Computed values

At the r2SCAN+rVV10 level, the reaction O-Zr(C5H5)(NMe2)2* + H2O → O-Zr(C5H5)(NMe2)(OH)* + HNMe2 (co-reactant's ligand exchange; following O-H* + ZrCp(NMe2)3 → O-Zr(C5H5)(NMe2)2* + HNMe2; the grafted Zr is bonded to two O and one OH of the surface) on hydroxylated monoclinic HfO$_2$(001) surface bearing 7.6 bridging OH per nm² (slab area 1.06 nm² per cell) shows a length of the new zirconium–oxygen bond in the reaction product of 2.00 Å.